According to MS-PBEl, manganese aluminum in P4/mmm (-2.25% strain applied along the [001] axis) has a density of states within about 0.2 eV of the Fermi energy of 0.484 states/eV per atom, a mean Fermi velocity ⟨vF⟩ of 5.026 10⁵ m/s, a spin polarization ratio near the Fermi energy of -41.61 %, a largest atomic spin magnetic moment of 2.534 μB, an E_strained − E_unstrained of 3.612 meV atom⁻¹ and a σ_uniaxial (tensile > 0) of -3.156 GPa. In experiments on unstrained MnAl (τ, P4/mmm), the ordered moment is 1.94 μB (for Mn).
At the PET-OMat-S+D3(BJ) (machine-learned potential) level, I₂La₂Pb in R3̄m (+1% biaxial strain parallel to (001)) shows an E_strained − E_unstrained of 0.886 meV atom⁻¹ and a direction-averaged in-plane stress σip (positive for tension) of 0.361 GPa.